Computed values

crystal  symmetry  system  theory  remark  result
alpha-gallium(III) oxide  R-3c, rhombohedral  point defect La_Ga, charge q = 0, with off-site relaxation of La, n_def = 1×10²⁰ cm⁻³  r²SCAN + T-matrix and Boltzmann transport  this method missed its lab check; the change in the bonds probably reaches beyond the atoms calculated  mean phonon-defect scattering rate from the mass change alone (1.5 THz) 0.30 ns⁻¹; mean phonon-defect scattering rate from the mass change alone (2 THz) 1.3 ns⁻¹; mean phonon-defect scattering rate from the mass change alone (3 THz) 19 ns⁻¹; mean phonon-defect scattering rate from the mass change alone (4 THz) 50 ns⁻¹; mean phonon-defect scattering rate from the mass change alone (6 THz) 30 ns⁻¹; mean phonon-defect scattering rate from the mass change alone (8 THz) 30 ns⁻¹
Cl–Si(111) (one Si–Cl bond per top-layer atom)  -  surface Si atom (bonded to 3 Si, and to F of the adsorbate; 5.4 Å below the adsorbate-free surface's top heavy atom) beside reacted XeF2 (split into Xe (with no bond to the surface) and 2 × F (on Si)), at a coverage of 0.87/nm²  r²SCAN ΔSCF on r²SCAN+rVV10 geometries  its lab check passed, but had no case like this; other products may be lower  core-level Si 2p3/2 binding energy (from the vacuum level of the adsorbate-free surface, calibrated to one measured line) 106.24 eV; core-level Si 2p3/2 binding-energy shift (relative to the substrate's own line) 1.17 eV; initial-state part of the Si 2p3/2 shift (relative to the substrate's own line) 0.83 eV; final-state (screening) part of the Si 2p3/2 shift (relative to the substrate's own line) 0.34 eV
outward diffusion of S at the Ta(110) surface  -  1.6 S atoms/nm², from its most stable site 2.15 to 4.3 Å deep to that up to 2.15 Å deep  RPBE on rescaled rev-vdW-DF2 geometries  not checked against measurements; the saddle leads to a state with a displaced host atom  overall barrier (without zero-point energy) 1.56 eV
amorphous indium gallium zinc oxide with an atomic ratio of In:Ga:Zn = 5:1:3  -  O atom (neighbours In at 2.12 Å (which has 6 O), In at 2.24 Å (6 O), In at 2.24 Å (6 O), Zn at 2.48 Å (5 O)), pristine structure from quench run 6, 1 eV line broadening, absolute energy scale set by the measured peak of ZnO  LAK with a full core hole on r²SCAN geometries  not checked against measurements; a learned potential made the glass  peak cross-section of the O K-edge absorption (1st of 4 peaks) 1.13 Mb; peak cross-section of the O K-edge absorption (2nd of 4 peaks) 0.60 Mb; peak cross-section of the O K-edge absorption (3rd of 4 peaks) 0.61 Mb; peak cross-section of the O K-edge absorption (4th of 4 peaks) 0.38 Mb
bilayer of ZrSSe (Se-Zr-S from the bottom) on GaSe midway between AbbA BcA and AbbA CaB stacking  -  stacking written from the bottom layer up, anion sites capitalized, lattice mismatch fully accommodated by strain  rev-vdW-DF2  not checked against measurements; sensitive to the choice of valence shells  energy relative to AbbA BcA stacking 20.80 meV per unit cell; interlayer spacing between the facing atomic planes 3.234 Å
the aqueous cleavage of the Ge-Ge bond of Ge(OGeH3)3-GeH3 (a cluster model of germanium under its native oxide) by HF  -  3 further explicit waters, etchant at 1 mol/L, associative path  ωB97M-V/SMD//B3LYP-D4  this method missed its lab check  Gibbs energy of the product complex relative to the separated reactants (25 °C) 9.6 kJ/mol
CuAu-I ordered InGaAs2  P-4m2, tetragonal  point defect Ta_Ga, net magnetization 0 μB (q = +2), 1 μB (q = +1)  HISS  such values missed their lab check  vertical emission energy if radiative (electron capture at charge +2) 0.69 eV; vertical photoionization energy (hole release from charge +2) 0.26 eV
the reaction Si3H8* → SiH3SiHSiH3* + H* on Si-terminated MnP-type RhSi(011) (axes b < a < c) precovered with 4.4 CH2CHCH2 per nm²  -  1.58 nm² cell  harmonic transition-state theory on rev-vdW-DF2  this method missed its lab check on clean surfaces' barriers; the saddle has no imaginary mode on a rigid slab; the barrier may be too low, as DFT didn't follow the whole path  log10 of the forward rate constant in s⁻¹ (200 °C) -1.2; log10 of the forward rate constant in s⁻¹ (300 °C) 1.0; log10 of the forward rate constant in s⁻¹ (400 °C) 2.6; log10 of the reaction probability per collision from the gas (300 °C, if the layer doesn't block it) -12.0
In_i in amorphous In2O3  -  electron chemical potential at midgap  PBEsol on r²SCAN geometries  not checked against measurements; a learned potential made the glass  most stable charge state 3 e
a free-standing (010) film of 6 cation layers cut from non-polar orthorhombic (Pbcn) ZrO2  -  indexed on a 5.0 × 5.6 × 5.2 Å cell, with 1 H2O taken up on each face per 26 Å² cell  PBEsol on r²SCAN+rVV10 geometries  not checked against measurements; the Pbcn crystal isn't quite a minimum; it may have no barrier to the lower form; only metastable  energy relative to the bulk monoclinic (P21/c) phase and free H2O at 0 K 304.2 meV per cation
HfO2 + 12.5 at.% Ti (cation basis), orthorhombic Pbca, antipolar  -  epitaxially strained to the (111) plane of the polar phase at 0% biaxial strain, in its own lowest-energy orientation, single Hf28Ti4O64 SQS  r²SCAN+rVV10  not checked against measurements  energy relative to the polar Pca21 film -14.2 meV per formula unit
hexagonal gallium nitride  -  F_N-S_N pair, net magnetization 1 μB (q = +2), 0 μB (q = +1)  HSE06 + one-dimensional multiphonon theory  one charge is never the lowest (negative U); the pair isn't bound at some charges; near or past the s-wave limit, so it only shows fast capture; such values missed their lab check badly, and real capture can be far faster  direct multiphonon capture cross-section at 300 K (electron capture at charge +2) 2e-13 cm²; direct multiphonon capture cross-section at 150 K (electron capture at charge +2) 1.6e-13 cm²; direct multiphonon capture cross-section at 450 K (electron capture at charge +2) 2.5e-13 cm²; direct multiphonon capture coefficient at 300 K (electron capture at charge +2) 5.2e-06 cm³/s; activation energy of the capture cross-section near 300 K (electron capture at charge +2) 0.01 eV
single adatom of Ru on the Pt(111) substrate capped with one pseudomorphic Cu layer  -  -  RPBE  the same calculation in r2SCAN+rVV10 missed its lab check on metal adatoms; the adatom is metastable, as it's lower once it enters or rearranges the surface; it's partly embedded in the top layer; functionals disagree on its spin; the added element's arrangement is assumed  adsorption energy from the free atom (negative if bound) -3.028 eV
HfCp(NMe2)3 adsorbed on bare CoSi2(111), ending in a Si-Co-Si trilayer  -  adsorbed without dissociation, 0.91/nm²  r²SCAN+rVV10  partly dissociated, with a bond stretched by over 18%  shortest bond from adsorbate Hf to surface Si 3.26 Å; shortest bond from adsorbate Hf to surface Co 3.20 Å; largest change in Hf-C bond length on adsorption 1.791 Å; largest change in Hf-N bond length on adsorption 0.235 Å; largest change in C-C bond length on adsorption 0.048 Å
Ga7AlAs8  F-43m, cubic  point defect Fe_Ga, ordered alloy, 24g site, 4 As nearest neighbours at a mean 2.46 Å, elemental reservoirs  rev-vdW-DF2 with HSE06 band edges  not checked against measurements  formation energy with Fermi level in mid gap 1.80 eV; most stable charge with Fermi level in mid gap -1 e
interstitial-type O defect near the interface of a monoclinic ZrO2(001) layer on non-crystalline SiO2  -  3.6 Å into the monoclinic ZrO2 from interface 1, bonded to 1 O + 3 Zr at charge +2, bonded to 3 Zr at charge -2, Fermi level at the VBM of monoclinic ZrO2, against O2 molecules  HISS  one site in one model; includes a wider rearrangement of the stack; the defect moves or rebonds away from this site; its depth differs with its charge; not checked against measurements  formation energy (charge -2) 6.06 eV
bare Ge(100), with buckled dimers (p(2×2))  -  N atom (in C2H6N; bonded to 2 C, and to Ge of the surface) of the adsorbed product of the step Ta(NMe2)5 → Ta(NMe2)4* + NMe2*, coverage 0.78 per nm²  r²SCAN on r²SCAN+rVV10 geometries  the product may have lower forms  Bader charge of N (ground state) -1.25 e; Bader charge of N (with the core hole, counting its charge) -1.20 e; adsorbate's gain of Bader electrons with the core hole (which overstates the charge transfer) 0.31
[Cr(C2HO4)(H2O)4]2+ (solvent: water)  -  octahedral, quartet, ligand bound by 2 carboxyl O, protonated at carboxyl O; ligand, in any protonation state: oxalate  B3LYP-D4/C-PCM with no outer waters  -  highest harmonic wavenumber 3783 cm-1
cubic boron nitride  -  point defect Ni_i, zero net charge  HSE06 (partly with r²SCAN force constants) + T-matrix  not checked against measurements  lowest resonant phonon-scattering frequency (sharp or broad, from the scattering phase shifts) 3.4 THz
cyclo[CH2CH2CH2CH2CH]* + * → cyclo[CH2CH2CH2CHCH]* + H* over Rh(100)  -  -  RPBE//rev-vdW-DF2  not checked against measurements  reaction energy (each species adsorbed separately) -0.30 eV
Rh_i in amorphous Al3O3N  -  q = 0, mean over supercells  r²SCAN  a learned potential made the glass  Bader charge of Rh (at the start of migration) -0.29 e; net spin moment (at the start of migration) 1 μB; distance from Rh to its nearest atom (at the start of migration) 2.04 Å; strain energy of the glass (at the start of migration) 2.52 eV
rutile titanium dioxide  -  point defect Tc_Ti, charge +2, spin 1/2, about C2 symmetry, nucleus: O with 3 Ti at 1.90 to 2.04 Å, 3.57 Å from the atom with the most spin, mean of 2 alike  r²SCAN on HSE06 geometries  in a test radical the isotropic part was over 25% off the all-electron value  isotropic ¹⁷O hyperfine coupling a -0.07 MHz; axial ¹⁷O hyperfine coupling b (A∥ = a + 2b) -0.64 MHz
an O vacancy with added S near the interface of amorphous SiO2 on amorphous InGaZnO4  -  1.6 Å into the amorphous SiO2 from interface 1  TASK  one site in one model; one charge is only metastable; the same calculation in HSE06 missed its lab check  transition level above valence band of amorphous InGaZnO4 (+2/0) -0.15 eV; transition level above valence band of amorphous InGaZnO4 (+1/0) -0.41 eV
dissociation of adsorbed MoOCl4 into adsorbed MoCl4 and O on Cl-precovered Mo(321) (7.2 Cl atoms per nm²)  -  supercell area of 1.11 nm²  harmonic transition-state theory on r²SCAN+rVV10//rev-vdW-DF2  the same calculation in rev-vdW-DF2 missed its lab check on clean surfaces' barriers; an adsorbed state may be short-lived; it may split as it lands; the layer rearranges into a higher form than its reference, and a lower one may exist; further bonds break past the saddle  log10 of the forward rate constant in s⁻¹ (200 °C) 12.9; log10 of the forward rate constant in s⁻¹ (300 °C) 12.9; log10 of the forward rate constant in s⁻¹ (400 °C) 12.9
a-HfO2 on monolayer WSe2  -  Hf atom (bonded to 6 O at 1.98 to 2.34 Å; 2.4 Å from the defect's centre; 2.5 Å into the amorphous HfO2 from the interface) at an O vacancy (charge +2; 1.5 Å into the amorphous HfO2 from the interface) in a stack  HSE06 on HSE06+D3(BJ) geometries  one small model of the interface; includes a wider rearrangement of the stack  intrinsic-atomic-orbital (IAO) charge of Hf (ground state) 1.51 e
rhombohedral LaAlO3  R-3c  Mg on Al's site next to a vacancy of O, in its lowest form at each charge  HSE06  rough, as the host's stress is far from linear; not checked against measurements  relaxation volume (charge -1, Fermi level at the valence band top) 5.1 Å³; relaxation volume (charge -1, Fermi level at the conduction band bottom) 6.5 Å³; slope of the formation energy with tensile biaxial strain in the (001) plane (charge -1, Fermi level at the valence band top) -97 meV/%; slope of the formation energy with tensile strain under uniaxial stress along [100] (charge -1, Fermi level at the valence band top, minimum over orientations) -76 meV/%; slope of the formation energy with tensile strain under uniaxial stress along [100] (charge -1, Fermi level at the valence band top, maximum over orientations) 7 meV/%
a free-standing (001) film of 6 cation layers cut from θ (C2/m) Al2O3  -  indexed on a 11.8 × 2.9 × 5.6 Å cell, 2×1 cell, with 1 × (3 O replaced by 2 N) on each face per 34 Å² cell  r²SCAN+rVV10  not checked against measurements  change from the bulk in the spacing between cation layers 1 and 2 (counted from the surface, mean of both faces) -5.7 %; change from the bulk in the spacing between cation layers 2 and 3 (counted from the surface, mean of both faces) 0.3 %; change from the bulk in the spacing between cation layers 3 and 4 (counted from the surface, mean of both faces) 0.5 %
magnesium oxide (MgO)  Fm-3m, cubic  point defect As_O, charge state +1, 2 unpaired electrons  PBEsol (partly with r²SCAN force constants) + T-matrix  not checked against measurements; the defect's scattering is probably a little low; a charged defect's resonance can depend on the cell's size; leaves out scattering by the defect's spin or reorientation  lowest resonant phonon-scattering frequency (sharp or broad, from the scattering phase shifts) 3.7 THz
BP (F-43m) with 3.12% of the B atoms replaced by Be (1.3×10²¹ cm⁻³)  -  neutral dopants on a regular lattice, r2SCAN cell of the dopant-free crystal, SOC off  TASK on r²SCAN geometries  the same calculation in HSE06 missed its lab check  optical effective mass of the holes 0.382 m_e; unscreened plasma energy 2.20 eV
Al(CH3)2Cl* → Al(CH3)Cl* + CH3* on the (110) face of NiAl, Al/Ni-terminated, with 7.5 CH3 nm⁻² preadsorbed  -  supercell area of 0.94 nm²  rev-vdW-DF2  this method missed its lab check on clean surfaces' barriers; the layer has a lower arrangement that the search missed; the barrier may be far too high, as the path may not begin at the reactant's lowest pose; the saddle has no imaginary mode on a rigid slab; the layer rearranges into a higher form than its reference, and a lower one may exist; it binds differently on the clean surface  energy of the transition state less that on the clean surface, both relative to the gas 1.41 eV
ferroelectric orthorhombic hafnia  -  C_O-La_Hf pair, charge 0, spin 1/2, on the O site with 4 Hf at a mean 2.18 Å, about C1 symmetry, nucleus: Hf with 6 O at 1.99 to 2.30 Å and 1 C at 2.17 Å, 2.17 Å from the atom with the most spin  HSE06  the electron may be partly the host's own  net spin on the atom (in its Voronoi cell) 0.022 electrons; net p spin on the atom (in its PAW sphere) 0.001 electrons; net d spin on the atom (in its PAW sphere) 0.020 electrons
gaseous VCl3(NEt2)⁺  -  singlet, cation of: trichloro(diethylamido)vanadium  ωB97X-D3(BJ)  the ion is at best metastable  Hirshfeld charge on the V atom 0.45 e; least positive Hirshfeld charge on one Cl atom 0.02 e; most positive Hirshfeld charge on one Cl atom 0.07 e; Hirshfeld charge on the diethylamido ligand 0.45 e